First-principles data

We ran hybrid DFT (HSE06) on Tl2O in R-3m and found that its computed band gap is 0.91 eV.